| crystal | system | functional | remark | result |
|---|---|---|---|---|
| monoclinic hafnia | nitrogen-tantalum pair (NO–TaHf), charge 0, on the O site with 4 Hf at 2.14 to 2.25 Å, atom: Ta with 1 N at 1.97 Å and 6 O at 1.98 to 2.23 Å, part of the defect | PBEsol ΔSCF on r2SCAN geometries | such values missed their lab check, which had only other elements; the frozen core may make Ta's shifts 10 to 20% too large | Ta 4f binding energy minus that of tantalum substituting for hafnium in charge state +1 -0.83 eV |
| low-cristobalite SiO$_2$(101) carrying 4.9 non-geminal silanols per nm², with 2.5 HCl per nm² added | one impact of a neutral 50 eV Ar atom, incident along the normal, on a line that passes 1.64 Å from O 0.3 Å below the top and 1.97 Å from H at the top, slab at 0 K, depths below the host's highest atom, negative above it | r2SCAN molecular dynamics | one trajectory, not a mean | kinetic energy of the substrate at t = 437.8 fs 6.49 eV |